compound; symmetry; case; method; remark; net magnetization [μB per atom]
RuFeSi; Cmcm, No. 63; -; rVV10+SOC; -; 0.6
V4AlSe8; F-43m; (001) surface, 15.1 Å film; PBEsol; -; 0.4
NaPrO2; I41/amd, No. 141; -; r²SCAN-L; -; 0.5
fluorite NpO2; -; (110) surface, film thickness 5.6 Å; PBEsol+U; -; 1.0
CaVAs2O8; C2/m, No. 12; (100) surface, film thickness 8.0 Å; EV93; -; 0.1
Ta2VFe3; P63/mmc, No. 194; (10-10) surface, film thickness 12.6 Å; PBEsol; -; 0.5
VO2; -; thin (110)-oriented layer, ~13 Å thick; HSE06; -; 0.3
Zr2MnCu; P4/mmm; (110) surface, 4.5 Å film; PBEsol; doubtful; 0.1
Cr2HfVN4; R3m, No. 160; -; PBEsol; doubtful; 0.4
MnFeAlB2; C2/m, No. 12; -; r2SCAN; -; 0.5
MnFe7; I4/mmm, No. 139; -; HSE06; -; 2.9
HfZrCSi; -; thin (110)-oriented layer, thickness t ≈ 12 Å (ordered-cell indices), Ti substitution at the outermost Si sites; HSE06; -; 0.3
MnFe2Ni; P4mm, No. 99; (110) surface, film thickness 6.9 Å; HISS; -; 2.7
Co2Ag2Cu; C2/m, No. 12; (001) surface, film thickness 11.0 Å; HSE12s; -; 0.9
RhCoNiAl3; P4mm, No. 99; (110) surface, film thickness 8.2 Å; r2SCAN; -; 0.1
BaMnF4; Cmc21; (010) surface, 22.6 Å film; PBEsol; not the ground state; 0.8